Within HSE06 ΔSCF on r2SCAN+rVV10 geometries, a surface Al atom (bonded to 3 O, and to Cl of the adsorbate; 0.7 Å above the adsorbate-free surface's top heavy atom) beside intact adsorbed MoOCl4 on bare α-Al2O3(0001) (coverage 0.73 per nm²) (remark: its lab check passed, but had no case like this; partly dissociated, with a bond stretched by over 18%; its calibration, in a metal, may not carry over; a bond of the surface opens) is found to have a core-level Al 2p3/2 binding energy (from the vacuum level of the adsorbate-free surface, calibrated to one measured line) of 79.27 eV.